optB88-vdW gives rhombohedral AlSiSe [R-3m] a hole eff. mass (directional harmonic avg.) of 0.345 m_0. MS0 predicts that tetragonal CaSiN2 [I-42d] has a hole eff. mass (directional harmonic avg.) of 1.333 m_0. LDA predicts that monoclinic Na3KRb2F6 [C2] (remark: doubtful) has a hole eff. mass (directional harmonic avg.) of 2.648 m_0. GGA-PBEsol predicts that monoclinic ZnCdMg2Se4 [Cm] has a hole eff. mass (directional harmonic avg.) of 0.429 m_0, an arithmetic mean of the Voigt and Reuss shear moduli of 16.76 GPa, a Young's modulus (Voigt–Reuss–Hill average) of 45.39 GPa, a maximum zone-centre phonon frequency ω_max of the modelled cell of 294.2 cm-1, a ΔE_mix vs. Cm Cd3ZnSe4 and Cm Mg3ZnSe4 of 1.846 meV/atom and a ν (Hill average) of 0.354.